## OH-covered Cu2O(100) (5.6 bridging OH per nm²), a model for native Cu oxide, reaction Ru(EtCp)2 → Ru(EtCp)* + EtCp* (Ru(EtCp)2 = bis(ethylcyclopentadienyl)ruthenium), 10 Pa gas pressure, 1.43 nm² cell
transition-state theory on rev-vdW-DF2//r²SCAN+rVV10 results
remark: this method missed its lab check on sticking probabilities; the saddle may be that of another motion; with estimated vibrations
log10 of the rate constant of the reaction from the adsorbed state in s⁻¹ (250 °C): -18.5